Calculated properties

Compound; Space group; System; Method; Remark; Result
AsBiNi2PSb; P2_1, no. 4; -; DFT-HSE06; -; density of states within about 0.4 eV of the Fermi level 0.263 states/eV per atom
In3Te4; R-3m; Sn substituting for In (site 1 of 2), 1 in 12; r2SCAN+D3(BJ); doubtful; density of states within about 0.4 eV of the Fermi level 0.213 states/eV per atom
BaCa4Sr8; I4/m, no. 87; -; DFT-HSE06; -; computed band gap 0.0 eV
CrP (chromium phosphide); I4_1md, no. 109; (100) slab, 10.5 Å film; DFT-PBEsol; doubtful; "mean distance to the nearest neighbour 2.288 Å; distance between the film's outermost nuclei 9.297 Å; shortest distance between two atoms 2.250 Å"
GeTiZr (10-10); P-62m, no. 189; 6.1 Å film; DFT-PBEsol; -; density of states within about 0.2 eV of the Fermi level 1.553 states/eV per atom
HfNiGe2; P4/nmm; (100) surface, 7.6 Å film; DFT-r2SCAN; -; work function 4.3 eV
GeMg2PtSr; I4mm, no. 107; -; optB86b-vdW; doubtful: it includes the strain energy of another functional's geometry; formation energy -0.7 eV per atom
Ag2Al2Ba (100); P4/nmm, no. 129; 6.9 Å film; DFT-HSE06; doubtful: it includes the strain energy of another functional's geometry; surface energy 0.7 J/m²
BaNb3O6Ta; I4/mmm, no. 139; -; DFT-PBEsol; -; formation energy -2.6 eV per atom
GaInSb2 (110); Pmc2_1, no. 26; 3.9 Å film; SCAN+rVV10; doubtful: it includes the strain energy of another functional's geometry; surface energy 0.5 J/m²
GaIn2P3; Pmm2, no. 25; neutral Ga vacancy defect, 24-atom cell; WC; doubtful; computed widest gap near the Fermi level 0.607 eV
CsKS (100); P4/nmm, no. 129; 7.6 Å film; HSEsol; -; electron affinity 1.1 eV